First-principles data

r2SCAN predicts that K₂NiO₂ (I4/mmm) has a calculated energy band gap of 1.87 eV.